- Ge3Si2C (space group P3m1), at 4 GPa: MACE-MPA-0 (machine-learned potential) cell volume per atom 18 Å3/atom
- C10H12O8 (space group P-1): HSE06+D3(BJ) (remark: doubtful: the cell isn't fully relaxed) electron effective mass m* 6.06 m_0
- silver aluminium sulfide (space group Pna2_1), -1.5% uniaxial strain along [001]: HSE electron effective mass m* 0.24 m_0
- Ta6IrRh (space group Pm-3): HSE calculated E_g 0.0 eV